Simulation summary

DFT (r2SCAN) predicts that La3Co3Bi (P63/m) (remark: doubtful) has a total magnetic moment per atom of 0.42 μ_B/atom. r²SCAN+rVV10 gives a (010)-oriented surface of monoclinic Fe2Nb2O7 (C2/m, no. 12) (8.1 Å thin film) a total magnetic moment per atom of 0.73 μ_B/atom. DFT (r2SCAN) gives a (110)-oriented surface of tetragonal Fe2Ni3Cu (P4/mmm, no. 123) (5.3 Å thin film) a total magnetic moment per atom of 1.37 μ_B/atom. DFT (LDA) predicts that HfZrVSe6 (R3) has a total magnetic moment per atom of 0.12 μ_B/atom. DFT (r2SCAN) predicts that the (11-20) surface of Fe2Co2Ni (R3m) (6.2 Å film) has a total magnetic moment per atom of 2.08 μ_B/atom. r²SCAN+SOC gives the (111) surface of SmTl3 (Pm-3m) (5.5 Å film) a total magnetic moment per atom of 1.52 μ_B/atom. DFT (PBEsol) gives tetragonal Mg2TiAu3 (P4/mmm, no. 123) a total magnetic moment per atom of 0.13 μ_B/atom. DFT (PBEsol) gives a (10-10)-oriented surface of hexagonal NbCrP (P-62m, no. 189) (22.1 Å thin film) a total magnetic moment per atom of 0.05 μ_B/atom.